Simulation summary

Crystal; Space group; System; Method; Volume [Å³ per atom]
Ba2MgCdZn2Se6; C2/m; +1.6% biaxial strain in the (010) plane; r²SCAN; 27
Ga2Si2O7; C2/m; -; r²SCAN; 10
Cd3Zn2Te5; I-4m2; -; r²SCAN; 32
Ga₂BAs₂Sb; Imm2; -; r2SCAN-L; 21
Sr₃Sc₂O₆; I4/mmm; -; GGA-PBEsol; 15
Li3TaS4; P-43m; -; LDA; 26
Hf2TiS6; P-3m1; -; HSE06+D3; 22
YPd₆Si; P4/mmm; -; GGA-PBEsol; 15